When a free-standing 2D crystal of PbHgTe2 [R3m] (2-layer) is calculated with PBE+D3(BJ) (remark: doubtful), the ionization potential is 5.09 eV.
When the (10-10) facet of InGaS3 [R32] (thickness t = 5.6 Å) is calculated with DFT-PBE, the ionization potential is 6.36 eV.
When a sheet of Sb2Se2Te [R3m] (1 layer) is calculated with optB88-vdW (remark: doubtful), the ionization potential is 5.69 eV.
When a (110) thin film of AlN (aluminum nitride) (thickness of about 11 Å, with substitution of the outermost Al by Ga) is calculated with DFT-r2SCAN, the ionization potential is 6.19 eV.